Simulation summary

rVV10 run on cubic Laves phase NbCr2, Sn substitutional on Cr, 1-in-16 replacement finished: density of states within about 0.4 eV of the Fermi energy = 1.028 states/eV per atom
vdW-DF-C09 run on Ag3Cu in P4/nmm, (100) surface, 8.5 Å film finished: work function Φ = 4.22 eV
vdW-DF3-opt1 run on (101)-oriented Ca5Mg4Y surface in P4/mmm, slab thickness = 15.2 Å finished: density of states within about 0.2 eV of the Fermi energy = 1.252 states/eV per atom
MACE-MPA-0 (machine-learned potential) run on La4Sn2O in I4/mmm finished: lowest optical phonon frequency at Γ (imaginary shown as negative) = 42.54 1/cm
vdW-DF3-opt2 run on Sc4Pt2PdAg in R-3m, neutral Sc-on-Pt antisite, 32-site supercell, all Δμ = 0 relative to the elemental phases (remark: doubtful: it includes the strain energy of another functional's geometry) finished: E_f = 3.19 eV
r2SCAN meta-GGA run on RuIrO4 in I41md finished: lattice constant a = 6.338 angstrom, c = 6.273 angstrom, density = 9.418 g/cc, average distance from each atom to its closest neighbor = 1.947 angstrom, mean interatomic distance between ruthenium and its 6 nearest neighbouring atoms = 1.971 angstrom
N12 run on Y2Ni3Cu in P63/mmc, (10-10) surface, 13.2 Å film (remark: doubtful: it includes the strain energy of another functional's geometry) finished: specific surface energy = 1.49 J/m^2
HSE06@PBE run on In3Ga3Se4Te2 in Cm, two-dimensional (2D) nanosheet, thickness 1 layer (remark: doubtful) finished: E_vac − E_CBM = 3.86 eV